Simulation summary

YHfTaO6 (P-31c) | HSE06 | calculated minimum direct energy gap: 5.793 eV
PdTiNi$_2$Ge$_2$ (palladium titanium nickel germanide) (P$\bar{6}$m2) | r2SCAN | density ρ: 8.380 g/cc | average nearest-neighbor distance: 2.485 angstrom | unit-cell edge length a: 4.291 angstrom | cell length c: 5.181 angstrom | mean distance d$_{avg}$ of the 11 nearest atoms from the Ti site: 2.660 angstrom
Ca$_3$Hg$_3$As$_2$Sb (P$\bar{6}$2m) | HSE06 (remark: doubtful: it includes the strain energy of another functional's geometry) | heat of formation: -0.65 eV atom⁻¹
intermetallic Sr$_4$CaHg (P4/mmm) | r2SCAN | atomic volume: 45.4 Å3/atom
Al$_2$Zr$_2$Se$_3$S$_3$ (Pm) | HSE06 | heat of formation: -1.20 eV atom⁻¹
monoclinic Ba$_2$BiTaO$_6$, uniaxial strain ∥ [100]: -1% | PBEsol (remark: without LO-TO splitting) | ω$_{max}$(Γ): 763 cm-1
Sr$_2$NiTeO$_6$ (I4/m) | HSE06 (remark: not the ground state) | largest single-site spin moment (m$_{max}$): 1.750 Bohr magnetons
SiSn (F-43m) | r2SCAN | density ρ: 4.479 g/cc | average nearest-neighbor distance: 2.605 angstrom | unit-cell edge length a: 6.015 angstrom | d$_{min}$(Sn–any atom): 2.605 angstrom